Computed values

Y4InTe3 (space group Cmmm) / r²SCAN+rVV10 / atomic volume 29 Å³ per atom
CrSe7F48 (space group R-3), (0001) surface, no spin / r²SCAN+rVV10 / surface energy 0.1 J/m2
Mg2MnNb2O8 (space group C2/c), (100) face / RPBE / RPBE ΔE_ads(*C) 4.92 eV
CuSbS3 (space group R-3), Vac_Sb^{0}, Sb-rich conditions / r²SCAN+rVV10 / formation enthalpy 3.7 eV